DFT results

Calculations on MgCd2Sb2 in P42/nmc (temperature: 300) with Boltzmann equation in PET-MAD, on a structure that the potential relaxed and DFT didn't yield an average phonon broadening relative to mode frequency at 300 K from the BTE with a machine-learning force field of 9.25 %. With Boltzmann equation in PET-MAD, on a structure that the potential relaxed and DFT didn't, we obtain for hexagonal KPb4V3O12 in P6_3 (temperature: 300) an average phonon broadening relative to mode frequency at 300 K from the BTE with a machine-learning force field of 14.69 %. Calculations on monoclinic KMn2FeO6 in C2/m (temperature: 300) with Boltzmann equation in PET-OMat, on a structure that the potential relaxed and DFT didn't yield an average phonon broadening relative to mode frequency at 300 K from the BTE with a machine-learning force field of 0.98 %, a coherence fraction κC/κL at 300 K (MLIP, BTE) of 1.48 %, a Γ_4ph/Γ_total of heat-carrying modes (300 K, BTE, ML potential) of 5.9 % and a phonon mean free path at which the normalized cumulative κL reaches 0.5 (BTE with an MLFF, T = 300 K) of 26.9 nm. Calculations on cubic Cs7NaPb8 in Pa-3 (temperature: 300) with Boltzmann equation in PET-MAD, on a structure that the potential relaxed and DFT didn't yield an average phonon broadening relative to mode frequency at 300 K from the BTE with a machine-learning force field of 9.01 %. With Boltzmann equation in PET-MAD, on a structure that the potential relaxed and DFT didn't, we obtain for trigonal TlCu2SbSe4 in P3_121 (temperature: 300) an average phonon broadening relative to mode frequency at 300 K from the BTE with a machine-learning force field of 8.19 %. With Boltzmann equation in PET-OMat, on a structure that the potential relaxed and DFT didn't, we obtain for rhombohedral Cu3FeTa3O12 in R-3 (temperature: 300) an average phonon broadening relative to mode frequency at 300 K from the BTE with a machine-learning force field of 1.81 %, a coherence fraction κC/κL at 300 K (MLIP, BTE) of 7.29 %, a Γ_4ph/Γ_total of heat-carrying modes (300 K, BTE, ML potential) of 6.2 % and a phonon mean free path at which the normalized cumulative κL reaches 0.5 (BTE with an MLFF, T = 300 K) of 26.8 nm. With Boltzmann equation in PET-OMat, on a structure that the potential relaxed and DFT didn't, we obtain for MnGe4Te2 in P-3m1 (temperature: 300) an average phonon broadening relative to mode frequency at 300 K from the BTE with a machine-learning force field of 1.51 %, a coherence fraction κC/κL at 300 K (MLIP, BTE) of 1.54 %, a Γ_4ph/Γ_total of heat-carrying modes (300 K, BTE, ML potential) of 10.5 % and a phonon mean free path at which the normalized cumulative κL reaches 0.5 (BTE with an MLFF, T = 300 K) of 30.4 nm. With Boltzmann equation in PET-MAD, on a structure that the potential relaxed and DFT didn't, we obtain for AgBiTe2 in P-421m (temperature: 300) an average phonon broadening relative to mode frequency at 300 K from the BTE with a machine-learning force field of 8.54 %. With Boltzmann equation in PET-MAD, on a structure that the potential relaxed and DFT didn't, we obtain for hexagonal cesium chloride in P6_3/mmc (temperature: 300) an average phonon broadening relative to mode frequency at 300 K from the BTE with a machine-learning force field of 7.80 %. Calculations on triclinic Cu3Ta2O8 in P-1 (temperature: 300) with Boltzmann equation in PET-OMat, on a structure that the potential relaxed and DFT didn't yield an average phonon broadening relative to mode frequency at 300 K from the BTE with a machine-learning force field of 2.58 %, a coherence fraction κC/κL at 300 K (MLIP, BTE) of 6.42 %, a Γ_4ph/Γ_total of heat-carrying modes (300 K, BTE, ML potential) of 7.4 % and a phonon mean free path at which the normalized cumulative κL reaches 0.5 (BTE with an MLFF, T = 300 K) of 34.9 nm. With Boltzmann equation in PET-MAD, on a structure that the potential relaxed and DFT didn't, we obtain for tetragonal lithium indium oxide in I4_1/amd (temperature: 300) an average phonon broadening relative to mode frequency at 300 K from the BTE with a machine-learning force field of 19.07 %. With Boltzmann equation in PET-MAD, on a structure that the potential relaxed and DFT didn't, we obtain for rhombohedral PdSi12As6 in R-3 (temperature: 300) an average phonon broadening relative to mode frequency at 300 K from the BTE with a machine-learning force field of 10.32 %. Calculations on K6CdTl6In6 in R-3m (temperature: 300) with Boltzmann equation in PET-MAD, on a structure that the potential relaxed and DFT didn't yield an average phonon broadening relative to mode frequency at 300 K from the BTE with a machine-learning force field of 9.94 %. With Boltzmann equation in PET-MAD, on a structure that the potential relaxed and DFT didn't, we obtain for hexagonal CdI in P6_3/mmc (temperature: 300) an average phonon broadening relative to mode frequency at 300 K from the BTE with a machine-learning force field of 8.51 %. Calculations on cubic Cs2NaV3O9 in P2_13 (temperature: 300) with Boltzmann equation in PET-MAD, on a structure that the potential relaxed and DFT didn't yield an average phonon broadening relative to mode frequency at 300 K from the BTE with a machine-learning force field of 13.20 %. With Boltzmann equation in PET-MAD, on a structure that the potential relaxed and DFT didn't, we obtain for orthorhombic TlCuThTe3 in Pnma (temperature: 300) an average phonon broadening relative to mode frequency at 300 K from the BTE with a machine-learning force field of 21.53 %. With Boltzmann equation in PET-MAD, on a structure that the potential relaxed and DFT didn't, we obtain for cubic K3HTe in Pm-3m (temperature: 300) an average phonon broadening relative to mode frequency at 300 K from the BTE with a machine-learning force field of 9.40 %. With Boltzmann equation in PET-MAD, on a structure that the potential relaxed and DFT didn't, we obtain for cubic KNa3PbGe3 in P-43n (temperature: 300) an average phonon broadening relative to mode frequency at 300 K from the BTE with a machine-learning force field of 10.64 %. With Boltzmann equation in PET-MAD, on a structure that the potential relaxed and DFT didn't, we obtain for KNa5V2O2S6 in P21 (temperature: 300) an average phonon broadening relative to mode frequency at 300 K from the BTE with a machine-learning force field of 10.35 %. Calculations on tetragonal Cd2AsI in I-42d (temperature: 300) with Boltzmann equation in PET-MAD, on a structure that the potential relaxed and DFT didn't yield an average phonon broadening relative to mode frequency at 300 K from the BTE with a machine-learning force field of 8.23 %. Calculations on orthorhombic CsInTe2 in Pbca (temperature: 300) with Boltzmann equation in PET-MAD, on a structure that the potential relaxed and DFT didn't yield an average phonon broadening relative to mode frequency at 300 K from the BTE with a machine-learning force field of 8.53 %. With Boltzmann equation in PET-MAD, on a structure that the potential relaxed and DFT didn't, we obtain for monoclinic Cs2Hg3SiSe6 in C2/c (temperature: 300) an average phonon broadening relative to mode frequency at 300 K from the BTE with a machine-learning force field of 13.53 %. With Boltzmann equation in PET-MAD, on a structure that the potential relaxed and DFT didn't, we obtain for rhombohedral Cu3Au3Ta2Se8 in R3m (temperature: 300) an average phonon broadening relative to mode frequency at 300 K from the BTE with a machine-learning force field of 10.08 %. With Boltzmann equation in PET-MAD, on a structure that the potential relaxed and DFT didn't, we obtain for tetragonal silver antimony selenide in P-42_1m (temperature: 300) an average phonon broadening relative to mode frequency at 300 K from the BTE with a machine-learning force field of 8.74 %.